First-principles data

Compound	Symmetry	System	Functional	Remark	Result	experiment
Cl5FePd	C2/c	-	r2SCAN+U+rVV10	-	calculated min. direct gap 1.01 eV	-
Bi2O9Sr4	P2_1/c	missing Bi atom (v_{Bi}), site 2b, x/a = 0.5, y/b = 0, z/c = 0	r2SCAN with HSE06 band edges	further charges may be stable	ZPL energy for hole capture by the 0 charge state 1.19 eV; reorganization energy for hole capture by the q = 0 defect 0.77 eV	-
tetragonal O3SnSr	I4/mcm	substitutional N impurity at the O site (N_{O}), under growth conditions most conducive to the defect, on the 4a site at (0, 0, 0.25)	r2SCAN with HSE06 band edges	-	defect formation energy with EF halfway between the VBM and CBM 3.00 eV	-
β-O7P2Zn2	-	O interstitial (O_{i}), defect formation energy minimized over growth conditions	r2SCAN with HSE06 band edges	further charges may be stable	defect formation energy with EF halfway between the VBM and CBM 1.64 eV	-
C-type O3Y2	-	Al–Al defect pair (Al_{Y}–Al_{Y})	HSE06	the host may rearrange around Al_Y–Al_Y(+2)	binding energy (Fermi level at the host's own trapped hole's level, energy released on pairing) -0.31 eV	-
monoclinic O2Zr	P2_1/c	Y–H defect pair (Y_{Zr}–H_{i})	HSE06	the host may rearrange around Y_Zr(+1)	binding energy (Fermi level at the host's own trapped hole's level, energy released on pairing) 0.08 eV	-
magnetite (Fe3O4)	Fd-3m	(110) face, Fe2O2 termination above FeO2	r²SCAN	-	workfunction 4.41 eV	Fe3O4 (magnetite, Fd-3m): work function = 5.2 eV (approximate value)
CuLa3O2S3	Pnma	substitutional N impurity at the S site (N_{S}), 4c site (0.09, 0.25, 0.43)	r2SCAN with HSE06 band edges	-	trap level Et − Ev (0/-1) 0.53 eV; trap depth Ec − Et (0/-1) 1.29 eV	-
GaH2N	P3m1	-	r2SCAN+rVV10	-	volume per atom 10.2 A^3/atom	-
CuGeLa3S7	P6_3	missing Cu atom (v_{Cu})	HSE06	-	trap level Et − Ev (+1/-1) 0.37 eV; trap depth Ec − Et (+1/-1) 2.33 eV	-
AlMgNO (100)	Pca2_1	MgAlN termination above O, from the bulk band edges	HSE06	-	CBM depth below vacuum 1.64 eV	-
BaGaHSn	P3m1	missing Ga atom (v_{Ga})	r2SCAN with HSE06 band edges	further charges may be stable	trap level Et − Ev (-1/-2) 0.23 eV; trap depth Ec − Et (-1/-2) 0.59 eV; trap level Et − Ev (-2/-3) 0.63 eV; trap depth Ec − Et (-2/-3) 0.19 eV	-